DFT results

PrCu2Ge2 (I4/mmm), (112) surface by the study of adsorption in HSE06+D4 (starting from r2SCAN's structures) => COOH adsorption energy (HSE06+D4) -1.66 eV, HCOO adsorption energy (HSE06+D4) -2.62 eV, adsorption energy of COOH relative to that of HCOO at the HSE06-D4 level 0.954 eV
LaNi9Si2 (210) surface (I41/amd, tetragonal) by the study of adsorption in HSE06+D4 (starting from r2SCAN's structures) => COOH adsorption energy (HSE06+D4) -2.54 eV, adsorption energy of COOH relative to that of HCOO at the HSE06-D4 level 0.31 eV, HCOO adsorption energy (HSE06+D4) -2.84 eV
CaAg5Al7 (101) surface (Imm2, orthorhombic) by the study of adsorption in HSE06+D4 (starting from r2SCAN's structures) => COOH adsorption energy (HSE06+D4) -1.61 eV